Simulation summary

## amorphous In-Ga-O with In:Ga = 1:2, O atom (bonded to 1 In and 2 Ga at 1.84 to 2.22 Å), quenched sample no. 6, free of defects
LAK on r2SCAN geometries results
remark: such values missed their lab check; a learned potential made the glass
nuclear quadrupole coupling constant C_Q of ¹⁷O: 4.30 MHz

## amorphous InGaZnO4 quenched at 3 K/ps, O atom (bonded to 2 In and 2 Ga; 3.35 Å from the defect) at an O vacancy holding one H (charge +1; as H on metal; the missing O was bonded to 1 In, 1 Ga and 1 Zn; nearest metals Ga at 1.9 Å, Zn at 1.9 Å, In at 2.2 Å, Ga at 3.5 Å and Ga at 3.5 Å)
HSE06 on r2SCAN geometries results
remark: such values missed their lab check; a learned potential made the glass
nuclear quadrupole coupling constant C_Q of ¹⁷O: 2.48 MHz